Computed values

GeSnO$_{2}$ (P2$_{1}$/m)
functional: rev-vdW-DF2
mean distance from the Ge site to its 4 nearest neighbours: 2.082 Å

GeSiO$_{4}$ (P2$_{1}$), using the SnSiO$_{4}$ cell parameters
functional: PBEsol
remark: doubtful
mean distance from the Ge site to its 4 nearest neighbours: 1.738 Å

WGe$_{3}$O$_{8}$ (C2)
functional: PBEsol
mean distance from the Ge site to its 4 nearest neighbours: 1.770 Å

Ge2CO6 (C2), on the lattice of Si2CO6
functional: PBE
remark: doubtful
mean distance from the Ge site to its 4 nearest neighbours: 1.774 Å

SnGeO$_{4}$ (C2/m)
functional: PBEsol
mean distance from the Ge site to its 4 nearest neighbours: 1.746 Å

GeSi3O8 (C2), on the lattice of SnSi3O8
functional: PBEsol
remark: doubtful
mean distance from the Ge site to its 4 nearest neighbours: 1.760 Å

YGe$_{2}$NbO$_{8}$ (I$\bar{4}$)
functional: PBEsol
remark: doubtful
mean distance from the Ge site to its 4 nearest neighbours: 1.796 Å